Simulation summary

- Ag2 Ga8 Zn1 in C2/m, No. 12: DFT-r2SCAN absorption cross section per unit volume of a small sphere in water from 400 to 700 nm 7.6 μm²/μm³, absorption cross section per unit volume of a small sphere in water from 700 to 1350 nm 2.6 μm²/μm³
- Al1 Ir1 Th1 in P6̄2m, No. 189: DFT-r2SCAN absorption cross section per unit volume of a small sphere in water from 400 to 700 nm 13 μm²/μm³, absorption cross section per unit volume of a small sphere in water from 700 to 1350 nm 5.4 μm²/μm³